{"formula": "a free-standing (010) film of 6 cation layers cut from non-polar orthorhombic (Pbcn) ZrO2", "case": "indexed on a 5.0 × 5.6 × 5.2 Å cell, with 1 H2O taken up on each face per 26 Å² cell", "xc": "r2SCAN+rVV10", "remark": "this method missed its lab check; the Pbcn crystal isn't quite a minimum; the bare film is only metastable; it may have no barrier to the lower form; only metastable", "ΔE per adsorbed H2O with respect to the clean film (negative when adsorption is favored) [eV]": -3.400}
{"formula": "a free-standing (001) film of 6 cation layers cut from tetragonal (P42/nmc) Hf0.5Zr0.5O2", "case": "indexed on a 3.6 × 3.6 × 5.2 Å cell, Hf and Zr in alternate planes, with 2 H2O taken up on each face per 26 Å² cell", "xc": "HSE06 on r2SCAN+rVV10 geometries", "remark": "the same calculation in r2SCAN+rVV10 missed its lab check; the bare film is only metastable; it may have no barrier to the lower form; only metastable", "ΔE per adsorbed H2O with respect to the clean film (negative when adsorption is favored) [eV]": -1.090}